Calculated properties

CdInAsS [R3m], temperature: 300, mass of: S, mass: 79.0 by Boltzmann equation in r²SCAN+rVV10, with S's mass set to 79 → off-diagonal share of the phonon thermal conductivity at 300 K from r2SCAN Boltzmann transport with one atomic species assigned a different mass 0.75 %, four-phonon scattering fraction for heat-carrying modes at 300 K from the Boltzmann transport equation with r2SCAN and an altered atomic mass for one element 19.8 %, phonon MFP at 50% κ_L accumulation at 300 K from the r2SCAN BTE with the atomic mass of one element modified 161.9 nm, lattice thermal conductivity along the a axis at 300 K from the Boltzmann transport equation in r2SCAN with the atomic mass of one element changed 8.75 W/m·K, b-direction κ_ph at 300 K from the Peierls–Boltzmann equation at the r²SCAN level, with one element assigned a different atomic mass 8.75 W/m·K, c-axis lattice thermal conductivity at 300 K from the Boltzmann transport equation in r2SCAN with the atomic mass of one element altered 9.29 W/m·K
Zn5OS4 [I-4m2], temperature: 300, mass of: Zn, mass: 112.4 by Boltzmann equation in r²SCAN, with Zn's mass set to 112.4 → off-diagonal share of the phonon thermal conductivity at 300 K from r2SCAN Boltzmann transport with one atomic species assigned a different mass 1.41 %, four-phonon scattering fraction for heat-carrying modes at 300 K from the Boltzmann transport equation with r2SCAN and an altered atomic mass for one element 13.8 %, phonon MFP at 50% κ_L accumulation at 300 K from the r2SCAN BTE with the atomic mass of one element modified 221.5 nm, lattice thermal conductivity along the a axis at 300 K from the Boltzmann transport equation in r2SCAN with the atomic mass of one element changed 13.84 W/m·K, b-direction κ_ph at 300 K from the Peierls–Boltzmann equation at the r²SCAN level, with one element assigned a different atomic mass 13.84 W/m·K, c-axis lattice thermal conductivity at 300 K from the Boltzmann transport equation in r2SCAN with the atomic mass of one element altered 11.12 W/m·K
Zr3SnO8 [P1], temperature: 300, grain: 20, mass of: Sn, mass: 91.2 by Boltzmann equation in r²SCAN, with Sn's mass set to 91.2 → off-diagonal share of the phonon thermal conductivity at 300 K from r2SCAN Boltzmann transport with one atomic species assigned a different mass 6.44 %, four-phonon scattering fraction for heat-carrying modes at 300 K from the Boltzmann transport equation with r2SCAN and an altered atomic mass for one element 3.6 %, phonon MFP at 50% κ_L accumulation at 300 K from the r2SCAN BTE with the atomic mass of one element modified 32.1 nm, lattice thermal conductivity along the a axis at 300 K from the Boltzmann transport equation in r2SCAN with the atomic mass of one element changed 7.16 W/m·K, b-direction κ_ph at 300 K from the Peierls–Boltzmann equation at the r²SCAN level, with one element assigned a different atomic mass 6.60 W/m·K, c-axis lattice thermal conductivity at 300 K from the Boltzmann transport equation in r2SCAN with the atomic mass of one element altered 6.08 W/m·K
SrGeTeO6 [P312], temperature: 300, mass of: Sr, mass: 207.2 by Boltzmann equation in r²SCAN, with Sr's mass set to 207.2 → off-diagonal share of the phonon thermal conductivity at 300 K from r2SCAN Boltzmann transport with one atomic species assigned a different mass 2.32 %, four-phonon scattering fraction for heat-carrying modes at 300 K from the Boltzmann transport equation with r2SCAN and an altered atomic mass for one element 5.9 %, phonon MFP at 50% κ_L accumulation at 300 K from the r2SCAN BTE with the atomic mass of one element modified 23.0 nm, lattice thermal conductivity along the a axis at 300 K from the Boltzmann transport equation in r2SCAN with the atomic mass of one element changed 10.44 W/m·K, b-direction κ_ph at 300 K from the Peierls–Boltzmann equation at the r²SCAN level, with one element assigned a different atomic mass 10.44 W/m·K, c-axis lattice thermal conductivity at 300 K from the Boltzmann transport equation in r2SCAN with the atomic mass of one element altered 5.05 W/m·K
NbI3Cl [C2/m], temperature: 300, mass of: Cl, mass: 126.9 by Boltzmann equation in r²SCAN+rVV10, with Cl's mass set to 126.9 → off-diagonal share of the phonon thermal conductivity at 300 K from r2SCAN Boltzmann transport with one atomic species assigned a different mass 5.93 %, four-phonon scattering fraction for heat-carrying modes at 300 K from the Boltzmann transport equation with r2SCAN and an altered atomic mass for one element 13.4 %, phonon MFP at 50% κ_L accumulation at 300 K from the r2SCAN BTE with the atomic mass of one element modified 14.7 nm, lattice thermal conductivity along the a axis at 300 K from the Boltzmann transport equation in r2SCAN with the atomic mass of one element changed 0.46 W/m·K, b-direction κ_ph at 300 K from the Peierls–Boltzmann equation at the r²SCAN level, with one element assigned a different atomic mass 3.08 W/m·K, c-axis lattice thermal conductivity at 300 K from the Boltzmann transport equation in r2SCAN with the atomic mass of one element altered 0.58 W/m·K
HgBeS2 [I-42d], temperature: 300, mass of: S, mass: 79.0 by Boltzmann equation in r²SCAN, with S's mass set to 79 → off-diagonal share of the phonon thermal conductivity at 300 K from r2SCAN Boltzmann transport with one atomic species assigned a different mass 8.00 %, four-phonon scattering fraction for heat-carrying modes at 300 K from the Boltzmann transport equation with r2SCAN and an altered atomic mass for one element 22.0 %, phonon MFP at 50% κ_L accumulation at 300 K from the r2SCAN BTE with the atomic mass of one element modified 56.4 nm, lattice thermal conductivity along the a axis at 300 K from the Boltzmann transport equation in r2SCAN with the atomic mass of one element changed 1.97 W/m·K, b-direction κ_ph at 300 K from the Peierls–Boltzmann equation at the r²SCAN level, with one element assigned a different atomic mass 1.97 W/m·K, c-axis lattice thermal conductivity at 300 K from the Boltzmann transport equation in r2SCAN with the atomic mass of one element altered 1.59 W/m·K
HgCd4S5 [R3m], temperature: 300, mass of: Hg, mass: 65.4 by Boltzmann equation in r²SCAN, with Hg's mass set to 65.4 → off-diagonal share of the phonon thermal conductivity at 300 K from r2SCAN Boltzmann transport with one atomic species assigned a different mass 4.06 %, four-phonon scattering fraction for heat-carrying modes at 300 K from the Boltzmann transport equation with r2SCAN and an altered atomic mass for one element 41.9 %, phonon MFP at 50% κ_L accumulation at 300 K from the r2SCAN BTE with the atomic mass of one element modified 45.3 nm, lattice thermal conductivity along the a axis at 300 K from the Boltzmann transport equation in r2SCAN with the atomic mass of one element changed 4.45 W/m·K, b-direction κ_ph at 300 K from the Peierls–Boltzmann equation at the r²SCAN level, with one element assigned a different atomic mass 4.45 W/m·K, c-axis lattice thermal conductivity at 300 K from the Boltzmann transport equation in r2SCAN with the atomic mass of one element altered 3.51 W/m·K
MgC2O4 [P21/c], temperature: 300, mass of: Mg, mass: 65.4 by Boltzmann equation in r²SCAN, with Mg's mass set to 65.4 → off-diagonal share of the phonon thermal conductivity at 300 K from r2SCAN Boltzmann transport with one atomic species assigned a different mass 5.66 %, four-phonon scattering fraction for heat-carrying modes at 300 K from the Boltzmann transport equation with r2SCAN and an altered atomic mass for one element 11.4 %, phonon MFP at 50% κ_L accumulation at 300 K from the r2SCAN BTE with the atomic mass of one element modified 16.8 nm, lattice thermal conductivity along the a axis at 300 K from the Boltzmann transport equation in r2SCAN with the atomic mass of one element changed 8.09 W/m·K, b-direction κ_ph at 300 K from the Peierls–Boltzmann equation at the r²SCAN level, with one element assigned a different atomic mass 3.77 W/m·K, c-axis lattice thermal conductivity at 300 K from the Boltzmann transport equation in r2SCAN with the atomic mass of one element altered 4.73 W/m·K
Zn2HfO4 [C2/m], temperature: 300, mass of: Zn, mass: 112.4 by Boltzmann equation in r²SCAN, with Zn's mass set to 112.4 → off-diagonal share of the phonon thermal conductivity at 300 K from r2SCAN Boltzmann transport with one atomic species assigned a different mass 1.89 %, four-phonon scattering fraction for heat-carrying modes at 300 K from the Boltzmann transport equation with r2SCAN and an altered atomic mass for one element 7.6 %, phonon MFP at 50% κ_L accumulation at 300 K from the r2SCAN BTE with the atomic mass of one element modified 74.6 nm, lattice thermal conductivity along the a axis at 300 K from the Boltzmann transport equation in r2SCAN with the atomic mass of one element changed 9.26 W/m·K, b-direction κ_ph at 300 K from the Peierls–Boltzmann equation at the r²SCAN level, with one element assigned a different atomic mass 14.66 W/m·K, c-axis lattice thermal conductivity at 300 K from the Boltzmann transport equation in r2SCAN with the atomic mass of one element altered 13.00 W/m·K
pyrochlore Sm2Sn2O7, temperature: 300, mass of: Sn, mass: 195.1 by Boltzmann equation in r²SCAN, with Sn's mass set to 195.1 → off-diagonal share of the phonon thermal conductivity at 300 K from r2SCAN Boltzmann transport with one atomic species assigned a different mass 7.58 %, four-phonon scattering fraction for heat-carrying modes at 300 K from the Boltzmann transport equation with r2SCAN and an altered atomic mass for one element 8.1 %, phonon MFP at 50% κ_L accumulation at 300 K from the r2SCAN BTE with the atomic mass of one element modified 88.5 nm, lattice thermal conductivity along the a axis at 300 K from the Boltzmann transport equation in r2SCAN with the atomic mass of one element changed 5.71 W/m·K, b-direction κ_ph at 300 K from the Peierls–Boltzmann equation at the r²SCAN level, with one element assigned a different atomic mass 5.71 W/m·K, c-axis lattice thermal conductivity at 300 K from the Boltzmann transport equation in r2SCAN with the atomic mass of one element altered 5.71 W/m·K
BeCdSn2P4 [I-4], temperature: 300, mass of: Be, mass: 112.4 by Boltzmann equation in r²SCAN+rVV10, with Be's mass set to 112.4 → off-diagonal share of the phonon thermal conductivity at 300 K from r2SCAN Boltzmann transport with one atomic species assigned a different mass 0.32 %, four-phonon scattering fraction for heat-carrying modes at 300 K from the Boltzmann transport equation with r2SCAN and an altered atomic mass for one element 13.1 %, phonon MFP at 50% κ_L accumulation at 300 K from the r2SCAN BTE with the atomic mass of one element modified 227.8 nm, lattice thermal conductivity along the a axis at 300 K from the Boltzmann transport equation in r2SCAN with the atomic mass of one element changed 25.71 W/m·K, b-direction κ_ph at 300 K from the Peierls–Boltzmann equation at the r²SCAN level, with one element assigned a different atomic mass 25.71 W/m·K, c-axis lattice thermal conductivity at 300 K from the Boltzmann transport equation in r2SCAN with the atomic mass of one element altered 25.30 W/m·K
orthorhombic Ba2In2O5, temperature: 300, mass of: O, mass: 64.0 by Boltzmann equation in r²SCAN, with O's mass set to 64 → off-diagonal share of the phonon thermal conductivity at 300 K from r2SCAN Boltzmann transport with one atomic species assigned a different mass 19.89 %, four-phonon scattering fraction for heat-carrying modes at 300 K from the Boltzmann transport equation with r2SCAN and an altered atomic mass for one element 10.9 %, phonon MFP at 50% κ_L accumulation at 300 K from the r2SCAN BTE with the atomic mass of one element modified 18.3 nm, lattice thermal conductivity along the a axis at 300 K from the Boltzmann transport equation in r2SCAN with the atomic mass of one element changed 1.94 W/m·K, b-direction κ_ph at 300 K from the Peierls–Boltzmann equation at the r²SCAN level, with one element assigned a different atomic mass 2.10 W/m·K, c-axis lattice thermal conductivity at 300 K from the Boltzmann transport equation in r2SCAN with the atomic mass of one element altered 2.14 W/m·K
CuGa2AsTe2 [I-4m2], temperature: 300, mass of: As, mass: 124.5 by Boltzmann equation in r²SCAN+rVV10, with As's mass set to 124.5 → off-diagonal share of the phonon thermal conductivity at 300 K from r2SCAN Boltzmann transport with one atomic species assigned a different mass 0.52 %, four-phonon scattering fraction for heat-carrying modes at 300 K from the Boltzmann transport equation with r2SCAN and an altered atomic mass for one element 15.1 %, phonon MFP at 50% κ_L accumulation at 300 K from the r2SCAN BTE with the atomic mass of one element modified 204.7 nm, lattice thermal conductivity along the a axis at 300 K from the Boltzmann transport equation in r2SCAN with the atomic mass of one element changed 19.06 W/m·K, b-direction κ_ph at 300 K from the Peierls–Boltzmann equation at the r²SCAN level, with one element assigned a different atomic mass 19.06 W/m·K, c-axis lattice thermal conductivity at 300 K from the Boltzmann transport equation in r2SCAN with the atomic mass of one element altered 12.29 W/m·K
scheelite-type YAsO4, temperature: 300, grain: 20, mass of: As, mass: 50.9 by Boltzmann equation in r²SCAN, with As's mass set to 50.9 → off-diagonal share of the phonon thermal conductivity at 300 K from r2SCAN Boltzmann transport with one atomic species assigned a different mass 2.73 %, four-phonon scattering fraction for heat-carrying modes at 300 K from the Boltzmann transport equation with r2SCAN and an altered atomic mass for one element 2.7 %, phonon MFP at 50% κ_L accumulation at 300 K from the r2SCAN BTE with the atomic mass of one element modified 33.7 nm, lattice thermal conductivity along the a axis at 300 K from the Boltzmann transport equation in r2SCAN with the atomic mass of one element changed 11.99 W/m·K, b-direction κ_ph at 300 K from the Peierls–Boltzmann equation at the r²SCAN level, with one element assigned a different atomic mass 11.99 W/m·K, c-axis lattice thermal conductivity at 300 K from the Boltzmann transport equation in r2SCAN with the atomic mass of one element altered 8.63 W/m·K
Mg2HgCdS4 [I-42m], temperature: 300, mass of: Cd, mass: 200.6 by Boltzmann equation in r²SCAN+rVV10, with Cd's mass set to 200.6 → off-diagonal share of the phonon thermal conductivity at 300 K from r2SCAN Boltzmann transport with one atomic species assigned a different mass 3.70 %, four-phonon scattering fraction for heat-carrying modes at 300 K from the Boltzmann transport equation with r2SCAN and an altered atomic mass for one element 26.0 %, phonon MFP at 50% κ_L accumulation at 300 K from the r2SCAN BTE with the atomic mass of one element modified 15.6 nm, lattice thermal conductivity along the a axis at 300 K from the Boltzmann transport equation in r2SCAN with the atomic mass of one element changed 4.59 W/m·K, b-direction κ_ph at 300 K from the Peierls–Boltzmann equation at the r²SCAN level, with one element assigned a different atomic mass 4.59 W/m·K, c-axis lattice thermal conductivity at 300 K from the Boltzmann transport equation in r2SCAN with the atomic mass of one element altered 2.07 W/m·K
chalcopyrite CuAlSe2, temperature: 300, mass of: Al, mass: 69.7 by Boltzmann equation in r²SCAN, with Al's mass set to 69.7 → off-diagonal share of the phonon thermal conductivity at 300 K from r2SCAN Boltzmann transport with one atomic species assigned a different mass 1.65 %, four-phonon scattering fraction for heat-carrying modes at 300 K from the Boltzmann transport equation with r2SCAN and an altered atomic mass for one element 16.3 %, phonon MFP at 50% κ_L accumulation at 300 K from the r2SCAN BTE with the atomic mass of one element modified 268.9 nm, lattice thermal conductivity along the a axis at 300 K from the Boltzmann transport equation in r2SCAN with the atomic mass of one element changed 6.85 W/m·K, b-direction κ_ph at 300 K from the Peierls–Boltzmann equation at the r²SCAN level, with one element assigned a different atomic mass 6.85 W/m·K, c-axis lattice thermal conductivity at 300 K from the Boltzmann transport equation in r2SCAN with the atomic mass of one element altered 7.69 W/m·K